DFT results

| compound | symmetry | system | functional | density of states within about 0.2 eV of the Fermi level [states/eV per atom] |
|---|---|---|---|---|
| PbSiGe2 | No. 156 | +1% biaxial strain in the (0001) plane | GGA-PBE | 0.185 |